DFT results

When LiTi5Sn3 in Cmcm is calculated with PBE, the net magnetic moment is 0.16 μB/atom.
When Cs3F2O6TlV2 in #164 is calculated with r2SCAN+rVV10, the density is 4.83 g/cm³ and the cohesive energy is 4.92 eV/atom.
When Ba2FeO3 in #71 is calculated with r2SCAN+U, the volume is 17.6 Å³/atom.
We ran r2SCAN on AlBa2O6Ru in #166 and found that its net magnetic moment is 0.00 μB/atom.
We ran r2SCAN+rVV10 on Bi2Br9Cs3 in #164 and found that its formation energy is -1.42 eV/atom.
When Cs2KMnO4 in #11 is calculated with r2SCAN, the volume is 21.3 Å³/atom.
When I4K2Pt in #123 is calculated with r2SCAN+rVV10, the density is 4.58 g/cm³, the energy above competing phases is 45 meV/atom and the cohesive energy is 2.97 eV/atom.
We ran rev-vdW-DF2 on AcIO in #129 and found that its volume is 27.8 Å³/atom.